Simulation summary

Within WC, MnFePtNi5 (P4/mmm, no. 123) is found to have a net magnetization of 1.20 Bohr magnetons per atom.
NbW4 (C2/m, no. 12) was studied in PBE, where its volume per atom equals 16.5 A^3/atom.
Within RPBE, Na2TeO3 (Pma2, no. 28) (uniaxial strain ε = +0.75% along [100]) is found to have a hole effective mass m_h* harmonically averaged over directions of 1.880 m_0.
GeSi3O8 (C2/m, no. 12) ((100) in-plane biaxial strain of +2%, no out-of-plane cell relaxation) was studied in WC, where its electron band mass equals 0.41 m_0.